Calculations on neutral V(Ta) (site 1 of 3) in Ta5Mo4Fe (P4/mmm) (40-atom cell) with GGA-PBEsol yield a density of states within about 0.4 eV of the Fermi level of 0.751 states/eV per atom, a spin polarisation near the Fermi level of 7.10 % and a largest spin moment on one atom of 0.939 μB. Calculations on Ti3In (Pm-3n) with TM yield a density of states within about 0.4 eV of the Fermi level of 1.427 states/eV per atom. With HSE, we obtain for Pb(Ta) in C15 TaV2 (1 in 8) a density of states within about 0.4 eV of the Fermi level of 0.659 states/eV per atom. With GGA-PBEsol, we obtain for Al(Fe) (next to 4 Fe, 2 Pd and 6 Pt) in Fe5Pt4Pd (P2/m) (1 in 20) a density of states within about 0.4 eV of the Fermi level of 0.750 states/eV per atom, a spin polarisation near the Fermi level of -36.92 %, a net spin moment of the cell of 60.98 μB and a largest spin moment on one atom of 2.937 μB. Calculations on CaAg2Ga (Pnma) with GGA-PBEsol yield a density of states within about 0.4 eV of the Fermi level of 0.361 states/eV per atom. Calculations on neutral Ni(Pd) in Hf2PdNiSi4 (Pm) (32-atom cell) with r2SCAN+rVV10 yield a density of states within about 0.4 eV of the Fermi level of 0.448 states/eV per atom. Calculations on neutral V(Co) in ZrWCoSi2 (I-4m2) (25-atom cell) with optB88-vdW yield a density of states within about 0.4 eV of the Fermi level of 0.922 states/eV per atom, a spin polarisation near the Fermi level of -12.36 %, a net spin moment of the cell of 5.246 μB and a largest spin moment on one atom of 0.874 μB. With r²SCAN, we obtain for Fe(Ge) in Mn2Ge (P6_3/mmc) (1 in 12) a density of states within about 0.4 eV of the Fermi level of 0.591 states/eV per atom, a spin polarisation near the Fermi level of -26.56 %, a net spin moment of the cell of 81.93 μB and a largest spin moment on one atom of 3.594 μB.